ordered Ga0.5Al1.5O3 (R-3, rhombohedral), V_{Al}, multiplicity 6, Wyckoff letter c, fractional position 0, 0, 0.43 by r2SCAN with HSE06 band edges => free-to-bound emission linewidth at 300 K (electron capture in charge state -2) 0.81 eV
Cd4Se3S (Pmn21), Se on Cd's site, site 2a at 0 0.83 0.48 by r2SCAN+rVV10 with HSE06 band edges (remark: further charges may be stable) => free-to-bound emission linewidth at 300 K (electron capture in charge state +1) 0.38 eV
yttrium fluoride (YF3) (P63/m, hexagonal), F_{i} by r2SCAN with HSE06 band edges => free-to-bound emission linewidth at 300 K (electron capture in charge state 0) 0.90 eV
CaGe2MgO6 (C2/c, monoclinic), Li_{Mg} by r2SCAN with HSE06 band edges => free-to-bound emission linewidth at 300 K (electron capture in charge state 0) 0.70 eV